First-principles data

formula & functional & remark & result \\
\hline
GeSb$_2$Te$_4$(0001)/TlBiS$_2$(0001) interface & r²SCAN+rVV10 & - & interfacial work of separation 0.255 J/m2; shortest nearest-neighbor distance across the interface 3.62 Å; dipole-induced potential shift at the interface 0.0391 eV \\
Fm-3m Ni(100) on Fm-3m Cu(110), fit 4 & r²SCAN+rVV10 & - & interfacial work of separation 4.06 J/m2; shortest nearest-neighbor distance across the interface 2.38 Å; ΔΦ (film relative to the substrate) 0.509 eV \\
LiCl(100)/CaWO$_4$(001) interface & r²SCAN+rVV10 & - & interfacial work of separation 0.772 J/m2; shortest nearest-neighbor distance across the interface 1.96 Å; dipole-induced potential shift at the interface -0.105 eV \\
NaF(100)/cubic GaN(110) interface, coincidence cell 2 & r²SCAN+rVV10 & - & interfacial work of separation 0.484 J/m2; shortest nearest-neighbor distance across the interface 1.97 Å; dipole-induced potential shift at the interface -1.64 eV \\
NaCl(100)/cubic LaAlO$_3$(100) interface, coincidence cell 2 & r²SCAN+rVV10 & - & interfacial work of separation 1.07 J/m2; shortest nearest-neighbor distance across the interface 2.41 Å; dipole-induced potential shift at the interface 0.100 eV \\
TiW(110) [bcc (110)]/AlSb(110) interface & r²SCAN+rVV10 & this method failed a lab check: work of separation & interfacial work of separation 2.71 J/m2 \\
HfGeO$_4$(001)/CdTe(100) interface & r²SCAN+rVV10 & - & interfacial work of separation 0.339 J/m2; shortest nearest-neighbor distance across the interface 2.54 Å; dipole-induced potential shift at the interface -0.221 eV \\
IrO$_2$(100)/Tm(0001) interface & r²SCAN+rVV10 & - & interfacial work of separation 8.20 J/m2; shortest nearest-neighbor distance across the interface 2.07 Å; ΔΦ (film relative to the substrate) 2.64 eV \\